DFT results

With DFT-HSE06, we obtain for Sn on the C site in 3C-SiC [F4̄3m, #216] (q = +3, spin state 2S = 3) (remark: its small supercell probably lowers the symmetry; from a small supercell, whose images affect the defect strongly) an on-site spring constant k_min of tin in the most compliant direction of 17.6 eV/Å², a Sn self-force constant in the principal direction of intermediate stiffness of 17.6 eV/Å² and a Sn self-force constant along the stiffest principal axis of 17.7 eV/Å².